First-principles data

Crystal, Symmetry, System, Functional, Remark, Result
the gas-phase dissociative electron attachment e⁻ + Mo(MeCp)(CO) → Mo(MeCp)⁻ + CO, -, -, CCSD(T)//ωB97X-D3(BJ), not checked against measurements; some of this molecule's thresholds have a large triples correction; a ground state's spin is unsure, thermodynamic threshold (T = 0 K) 1.26 eV
amorphous In-Zn-O with In:Zn = 1:5, -, "O atom (bonded to 1 In and 3 Zn; 3.75 Å from the defect) at an O vacancy with one H 4.0 Å away (charge -1; as H on metal; the missing O was bonded to 4 Zn; the metals nearest to the vacant site are In at 1.9 Å, Zn at 2.0 Å, Zn at 2.0 Å, Zn at 2.0 Å and In at 3.2 Å)", DFT-r2SCAN, "not checked against measurements; a learned potential made the glass; it may ionize in a larger cell; metals trap two of the electrons, and in HSE06 such forms are almost never as stable as charge +1; without the cell's charged background, about 0.2 eV higher per unit of positive charge; with the core hole its sign may differ", initial-state ΔBE(O 1s) vs. the O mean in the defect-free film -0.21 eV; initial-state O 1s core-level shift (CLS) from the same atom's binding energy in the pristine structure -0.17 eV
"TiO2 (rutile, P4₂/mnm, clean (110) surface)", -, "reaction Ti(tfac)3* + Htfac(g) → Ti(tfac)4* + H* (on O) (tfac = trifluoroacetylacetonate) at a top Ti atom (originally bonded to 5 O), periodic surface cell, 1.15 nm² in area", rev-vdW-DF2//r²SCAN+rVV10, not checked against measurements; a state may be metastable; crowded by its periodic images; sensitive to the slab's thickness, reaction energy of the ligand uptake step -0.69 eV
a shorted capacitor of polar (Pca21) HfO2 (001) between W(110) electrodes, -, "8 cation planes thick, bcc W strained to fit the film, abrupt single-domain model, polarization counted from cubic fluorite, with 1/2 O added and 1/2 H added for each outermost cation at its top interface, polarized toward the top interface", r²SCAN+rVV10, not checked against measurements; includes any change in the interface's reconstruction, "stoichiometric-to-hydroxylated interface energy change, referenced to O2 and H2 at 0 K, uncorrected -4.62 eV per OH added"
wurtzite InN, P63mc, "Ta on In's site, charge +2", DFT-PBEsol, "from a small supercell, whose images affect the defect strongly", tantalum–nitrogen distance for the 4 closest nitrogen neighbors 1.97 Å
"ZnO with 2.08% of anion sites occupied by Se, in the layered hexagonal form held flat", -, fully relaxed Zn48O47Se supercell, HSE06 on r²SCAN+rVV10 geometries, not checked against measurements, "valence band offset relative to the wurtzite phase (anion-aligned) 0.09 eV; E_CBM − E_CBM(wurtzite), aligned at the anions 0.04 eV"
gas-phase dissociation HfCp(NMe2) → HfCp + NMe2, -, -, CCSD(T)//ωB97X-D3(BJ), not checked against measurements; spin-contaminated, dissociation energy at 0 K 3.82 eV
gaseous HfOF, -, name: fluorooxohafnium, binary-encounter-Bethe (BEB) theory on G0W0 levels//ωB97X-D3(BJ), not checked against measurements, "k_ion (Maxwellian electrons, kBT = 2 eV) 4.3e-16 m³/s; k_ion (Maxwellian electrons, kBT = 3 eV) 2.6e-15 m³/s; k_ion (Maxwellian electrons, kBT = 5 eV) 1.3e-14 m³/s; k_ion (Maxwellian electrons, kBT = 10 eV) 5.9e-14 m³/s"
"regular Al–O bond, near-interface, Al2SiO5 on GaN(0001)", -, "1.4 Å into the amorphous Al2SiO5 from interface 1, the Ga face, (0001), of GaN against Al2SiO5, total charge 0, reaction: among the atoms of Al-O + HF, a step that breaks O-H, O-Al, O-Al, Al-F, Al-O and Al-F and forms O-H, Al-O, Al-F and Al-O", DFT-HSE06, "one path at one site in one model; a more direct path may be much lower; an end point may not be fully relaxed; more than one step, with one saddle converged; not checked against measurements", transition-state energy relative to the isolated neutral site and gas-phase HF 1.58 eV
Rh, "Fm-3m, no. 225", "one-dimensional strain normal to (110), laterally clamped", DFT-r2SCAN, "run without spin, though a magnetic state lies lower at the highest stress; past the first instability in r2SCAN", true stress in tension at 48% strain 36.0 GPa; true stress in tension at 51% strain 35.9 GPa; true stress in tension at 54% strain 35.7 GPa; true stress in tension at 57% strain 35.3 GPa
"amorphous mixed oxide of indium, gallium and zinc in the atomic proportions 1:3:2", -, "In atom (bonded to 6 O; to 5 O without the defect; 2.98 Å from the defect) at interstitial H (charge +1; as a hydroxyl; nearest metals Ga at 2.4 Å, Zn at 2.6 Å, In at 3.0 Å, Ga at 3.1 Å and Zn at 3.3 Å)", DFT-r2SCAN, "such values missed their lab check, which had only other elements; a learned potential made the glass", C_Q(¹¹⁵In) -316 MHz; η (EFG) 0.67
monoclinic HfO2, "P21/c, no. 14", "S(O)-Cu(i) associate, charge 0, spin 1/2, on the O site with 3 Hf at a mean 2.08 Å, about C1 symmetry, nucleus: S with 1 Cu at 2.20 Å and 3 Hf at 2.42 to 2.54 Å, part of the defect, 2.2 Å from the atom with the most spin", r²SCAN on HSE06 geometries, this charge is never the stable one, ³³S nuclear quadrupole coupling constant -11.6 MHz; atomic spin population (Voronoi partitioning) 0.008 electrons
ZrSiO4, I41/amd, "vacancy of O, net spin 0 μB at charge 0 and 1 μB at charge -1", DFT-r2SCAN, "from an extrapolated curve; such barriers missed their lab check, and real ones can be far lower", "classical e⁻ capture barrier (CCD curve crossing, q_initial = 0) 0.07 eV; ΔEb for e⁻ capture (Marcus), initial charge state 0 0.08 eV"
zinc-blende InP, F-43m, "As on In's site, charge +1, spin 1/2, about Td symmetry, nucleus: As with 4 P at 2.45 to 2.47 Å, part of the defect, 2.45 Å from the atom with the most spin", DFT-HSE06, -, CQ(⁷⁵As) 0.00 MHz; atomic spin population (Voronoi partitioning) 0.046 electrons; spin-up minus spin-down s occupation in the atom's PAW sphere 0.126 electrons; l = 1 component of the spin population in the atom's PAW sphere -0.048 electrons; integrated d spin density inside the atomic PAW sphere 0.001 electrons
reaction Ir(CH2CHCHCH2)(Cp)* + O* → Ir(cyclo[CCHCHCHCH])(CH2CHCHCH2)* + OH* on Ir(211) precovered with 7.7 O per nm², -, slab area 1.82 × 10⁻¹⁴ cm² per cell, rev-vdW-DF2, this method missed its lab check on clean surfaces' barriers; the clean surface's cell may differ in width, "ETS(covered) − ETS(clean), both relative to the gas phase 2.93 eV"
the gas-phase ligand exchange MoOF4 + BCl3 → MoOClF3 + BCl2F, -, -, PW6B95-D3(BJ)//ωB97X-D3(BJ), not checked against measurements, relative enthalpy ΔH of the singlet TS in step 1 of 2 at 298 K (separated reactants as zero) 6.2 kJ mol⁻¹